Computed values

When the (010) surface of LaNiIn2 (Cmcm) is calculated with r2SCAN meta-GGA, the barrier to splitting gaseous NH3 in r2SCAN is 0.03 eV, the barrier to splitting adsorbed NH3 in r2SCAN is 0.86 eV, the transition-state energy for splitting NH3 in r2SCAN is 0.03 eV, the adsorption energy of whole NH3 in r2SCAN is -0.83 eV and the energy of NH3's fragments side by side in r2SCAN is -1.20 eV.